First-principles data

Task: estimate the B3LYP-D4/C-PCM with 12 explicit outer waters result for [TeO(OH)2(H2O)2](aq) (square pyramidal, singlet).
Answer: mean Te–O(oxido) bond length 1.881 angstrom, mean tellurium–oxygen distance for coordinated OH⁻ 1.993 angstrom, Te–water bond distance (avg.) 2.673 angstrom, total number of HBs donated to the outer solvating waters 6 and number of hydrogen bonds accepted from outer-sphere water molecules 5

Task: estimate the B3LYP-D4/C-PCM with 12 explicit outer waters result for [TeO2(OH)(H2O)]− in water (seesaw, singlet).
Answer: mean Te–O(oxido) bond length 1.890 angstrom, mean tellurium–oxygen distance for coordinated OH⁻ 2.010 angstrom, Te–water bond distance (avg.) 2.760 angstrom, mean number of hydrogen bonds accepted from the solute by outer-shell water molecules 2.5 and ⟨n_HB⟩ accepted from outer-shell waters 7